Simulation summary

With r2SCANh, we obtain for Li$_{4}$Mo$_{7}$O$_{32}$OsPr$_{4}$ in P1, triclinic a calculated density of 5.33 g cm⁻³ and an energy relative to competing phases of 39 meV per atom.
With DFT-r2SCAN, we obtain for LuN$_{2}$Zr in P4/nmm, tetragonal a calculated density of 9.70 g cm⁻³, an energy relative to competing phases of 20 meV per atom, an energy of cohesion of 6.90 eV atom⁻¹ and a DOS(E$_{F}$) of 0.20 per eV per atom.